Simulation summary

1. ferroelectric orthorhombic HfO₂, Ta incorporated on the Hf sublattice next to Sr incorporated on the Hf sublattice, charge -2, spin 1/2, about C1 symmetry, nucleus: Hf with 7 O at 2.04 to 2.24 Å, 3.44 Å from the atom with the most spin: r2SCAN on HSE06 geometries (remark: the electron may be partly the host's own) net spin on the atom (in its Voronoi cell) 0.009 electrons